Computed values

crystal & system & theory & remark & result \\
\hline
clean Rh(111) surface & S atom (bonded to O and 2 Cl, and to Rh of the surface) of intact adsorbed SOCl2, areal coverage of 1.01 per square nanometer & r²SCAN ΔSCF on r²SCAN+rVV10 geometries & at best metastable, as a reacted form is lower & binding energy E$_b$ of the sulfur 2p3/2 level with respect to the Fermi energy after calibration to one experimental line 165.34 eV \\
Ru(0001), with a quarter layer of O in hcp hollows (2×2) & S atom (in C6H5S; bonded to C, and to 2 Ru of the surface) of reacted PhSH (split into C6H5S (on O and Ru) and H (on Ru)), coverage 0.99 per nm² & RPBE ΔSCF on r²SCAN+rVV10 geometries & its lab check passed, but had no case like this; other products may be lower & binding energy E$_b$ of the sulfur 2p3/2 level with respect to the Fermi energy after calibration to one experimental line 162.23 eV \\
In$_2$O$_3$(111) (bixbyite, hydroxylated, bridging OH: 3.4 nm⁻²) & S atom (in C2H5S; bonded to C, and to 2 In of the surface) of the adsorbed product of the step OH* + EtSH → SEt* + H2O, areal coverage of 0.56 per square nanometer & r²SCAN ΔSCF on r²SCAN+rVV10 geometries & its lab check passed, but had no case like this; the product may have lower forms & S 2p3/2 BE (vs. E$_{vac}$ of the adsorbate-free surface, one-point calibration to experiment) 166.12 eV \\
Al$_2$O$_3$(0001) (α phase, clean surface) & S atom (bonded to H and C, and to Al of the surface) of intact adsorbed MeSH, areal coverage of 0.73 per square nanometer & PBEsol ΔSCF on r²SCAN+rVV10 geometries & its lab check passed, but had no case like this & S 2p3/2 BE (vs. E$_{vac}$ of the adsorbate-free surface, one-point calibration to experiment) 170.13 eV \\
gaseous butanethiol (BuSH) & S atom (bonded to H and C), isolated gas-phase molecule & RPBE ΔSCF on r²SCAN+rVV10 geometries & - & vacuum-referenced S 2p3/2 core-level binding energy calibrated against one experimental peak 169.02 eV; S 2p3/2 XPS peak shift in binding energy, referenced to S with 2 bonded H neighbours in H$_2$S vapour -1.18 eV \\
clean Ir(111) surface & S atom (bonded to C) of intact adsorbed COS, areal coverage of 0.98 per square nanometer & RPBE ΔSCF on r²SCAN+rVV10 geometries & its lab check passed, but had no case like this; at best metastable, as a reacted form is lower & binding energy E$_b$ of the sulfur 2p3/2 level with respect to the Fermi energy after calibration to one experimental line 161.93 eV \\
clean Mo(110) surface & S atom (in CH3S; bonded to C, and to 3 Mo of the surface) of reacted MeSH (split into CH3S (on Mo) and H (on Mo)), areal coverage of 0.89 per square nanometer & r²SCAN ΔSCF on r²SCAN+rVV10 geometries & its lab check passed, but had no case like this; other products may be lower & binding energy E$_b$ of the sulfur 2p3/2 level with respect to the Fermi energy after calibration to one experimental line 162.86 eV \\
bare amorphous InGaZnO4 & S atom (bonded to 2 H, and to Ga of the surface; donating an H bond to O) of intact adsorbed H2S, coverage 0.86 per nm² & PBEsol ΔSCF on r²SCAN+rVV10 geometries & its lab check passed, but had no case like this; one small patch, and a learned potential made the glass; at best metastable, as a reacted form is lower & S 2p3/2 BE (vs. E$_{vac}$ of the adsorbate-free surface, one-point calibration to experiment) 169.47 eV \\
dehydrated amorphous SiO$_2$ with strained, exposed Si sites and 1.4 free OH/nm² & S atom (bonded to 2 H, and to Si of the surface) of intact adsorbed H2S, areal coverage of 0.69 per square nanometer & r²SCAN ΔSCF on r²SCAN+rVV10 geometries & its lab check passed, but had no case like this; one small patch, and a learned potential made the glass; the surface is metastable, as it has a lower form & S 2p3/2 BE (vs. E$_{vac}$ of the adsorbate-free surface, one-point calibration to experiment) 171.73 eV \\
AlN(10$\bar{1}$0) surface with every topmost Al capped by one NH$_2$ and every topmost N by one H & S atom (in SH, which has no bond to the surface; bonded to H; accepting 5 H bonds from N) of reacted H2S (split into SH (with no bond to the surface) and H (on N)), areal coverage of 1.08 per square nanometer & HSE06 ΔSCF on r²SCAN+rVV10 geometries & its lab check passed, but had no case like this; other products may be lower & S 2p3/2 BE (vs. E$_{vac}$ of the adsorbate-free surface, one-point calibration to experiment) 164.74 eV \\
pristine (001) facet of C54-type TiSi$_2$ & S atom (bonded to 2 H, and to Ti of the surface) of intact adsorbed H2S, areal coverage of 0.64 per square nanometer & RPBE ΔSCF on r²SCAN+rVV10 geometries & its lab check passed, but had no case like this; the thin slab distorts; the surface is metastable, as it has a lower form; at best metastable, as a reacted form is lower & binding energy E$_b$ of the sulfur 2p3/2 level with respect to the Fermi energy after calibration to one experimental line 164.23 eV \\
hydroxylated monoclinic ZrO2(-111), with 4.5 bridging OH per nm² & S atom (in CH3O3S; bonded to 3 O and C) of the adsorbed product of the step OH* + MeSO3H → O3SMe* + H2O, coverage 0.75 per nm² & r²SCAN ΔSCF on r²SCAN+rVV10 geometries & its lab check passed, but had no case like this; the product may have lower forms & S 2p3/2 BE (vs. E$_{vac}$ of the adsorbate-free surface, one-point calibration to experiment) 173.57 eV \\
bare W(110) & S atom (in C4H9S; bonded to C, and to 3 W of the surface) of reacted BuSH (split into C4H9S (on W) and H (on W)), coverage 0.88 per nm² & PBEsol ΔSCF on r²SCAN+rVV10 geometries & its lab check passed, but had no case like this; other products may be lower & binding energy E$_b$ of the sulfur 2p3/2 level with respect to the Fermi energy after calibration to one experimental line 163.05 eV \\
bare RuAl(110) & S atom (bonded to 2 Ru and Al of the surface) of reacted H2S (split into S (on Al and Ru) and 2 × H (on Ru)), coverage 1.00 per nm² & PBEsol ΔSCF on r²SCAN+rVV10 geometries & its lab check passed, but had no case like this; other products may be lower & binding energy E$_b$ of the sulfur 2p3/2 level with respect to the Fermi energy after calibration to one experimental line 161.32 eV \\
gaseous carbonyl sulfide (COS) & S atom (bonded to C), isolated gas-phase molecule & PBEsol ΔSCF on r²SCAN+rVV10 geometries & - & vacuum-referenced S 2p3/2 core-level binding energy calibrated against one experimental peak 170.70 eV; S 2p3/2 XPS peak shift in binding energy, referenced to S with 2 bonded H neighbours in H$_2$S vapour 0.50 eV \\
clean Si(100)-p(2×2) with buckled dimers & S atom (bonded to 4 F, and to 2 Si of the surface) of intact adsorbed SF4, areal coverage of 0.85 per square nanometer & r²SCAN ΔSCF on r²SCAN+rVV10 geometries & its lab check passed, but had no case like this; at best metastable, as a reacted form is lower; less sure, as electrons probably drifted into a level that the hole pulls down & S 2p3/2 BE (vs. E$_{vac}$ of the adsorbate-free surface, one-point calibration to experiment) 172.21 eV \\